Computed values

Crystal; Theory; Atop CO C-O stretch [cm-1]
Rh3Ag/Rh(111) at 100 °C; RPBE harmonic vibrations; 2014